Calculated properties

At the DFT (PBEsol) level, monoclinic Au₄SnSiBi₄ (Pm, #6) (remark: without LO-TO splitting) shows a highest optical phonon frequency at Γ of 315 cm⁻¹.
At the DFT (PBEsol) level, tetragonal Sn₂InAu (P4mm, #99) (remark: without LO-TO splitting) shows a highest optical phonon frequency at Γ of 118 cm⁻¹.
At the hybrid DFT (HSE06) level, NiAs-type ScTe (P63/mmc) (-1% biaxial strain in the (11-20) plane) (remark: without LO-TO splitting) shows a highest optical phonon frequency at Γ of 222 cm⁻¹.
According to DFT (r2SCAN), tetragonal Cu₂ScGdO₂Te₂ (P4mm, #99) (remark: without LO-TO splitting) has a highest optical phonon frequency at Γ of 489 cm⁻¹.
According to DFT (r2SCAN), Cr2Zn (I4/mmm) (on the lattice of Cr2Al) (remark: without LO-TO splitting) has a highest optical phonon frequency at Γ of 308 cm⁻¹.
According to DFT (PBEsol), vacancy-ordered double perovskite cesium hexachloroplumbate(IV) (remark: without LO-TO splitting) has a highest optical phonon frequency at Γ of 265 cm⁻¹.
At the optB88-vdW level, Ca2OS (R-3m) (remark: without LO-TO splitting) shows a highest optical phonon frequency at Γ of 353 cm⁻¹.
At the DFT (PBEsol) level, orthorhombic AgPt₂Pd₂Ca (Imm2, #44) (remark: without LO-TO splitting) shows a highest optical phonon frequency at Γ of 282 cm⁻¹.
According to MACE-MPA-0 (machine-learned potential), tetragonal Sn₂Rh (I4/mcm, #140) (remark: without LO-TO splitting) has a highest optical phonon frequency at Γ of 161 cm⁻¹.
According to DFT (PBEsol), orthorhombic Zn₂MgS₂Te (Imm2, #44) (under uniaxial strain of -0.8% in the [100] direction) (remark: without LO-TO splitting) has a highest optical phonon frequency at Γ of 345 cm⁻¹.
According to hybrid DFT (HSE06), tetragonal AlInNi₂Pt₂Ti₂ (P4̄m2, #115) (remark: without LO-TO splitting) has a highest optical phonon frequency at Γ of 320 cm⁻¹.
At the DFT (PBEsol) level, orthorhombic Cr₂MnMo₃V₆ (Cmmm, #65) (under uniaxial strain of +2.4% in the [010] direction) (remark: without LO-TO splitting) shows a highest optical phonon frequency at Γ of 338 cm⁻¹.
According to r2SCAN+D3(BJ), triclinic NbS₂Br₂ (P1̄, #2) (remark: without LO-TO splitting) has a highest optical phonon frequency at Γ of 598 cm⁻¹.
At the EAM (force field) level, Ni4Au (R-3m) (remark: without LO-TO splitting) shows a highest optical phonon frequency at Γ of 288 cm⁻¹.
At the DFT (r2SCAN) level, beta1-AlCu₃ (under uniaxial strain of -1.5% in the [111] direction) (remark: without LO-TO splitting) shows a highest optical phonon frequency at Γ of 321 cm⁻¹.
According to PET-OMAD-S (machine-learned potential), cubic Sn₂Pd (Fm3̄m, #225) (under uniaxial strain of +3% in the [001] direction, other dimensions fixed) (remark: without LO-TO splitting) has a highest optical phonon frequency at Γ of 131 cm⁻¹.